Simulation summary

## Li2Zr2Ir2SnGe (P-4m2)
r²SCAN results
mh* (ab plane): 0.88 m0
hole effective mass along c: 0.65 m0

## CaYCuSe3 (Cmcm)
r²SCAN results
hole effective mass along c: 0.55 m0
hole effective mass along a: 1.0 m0
hole effective mass along [010]: 2.1 m0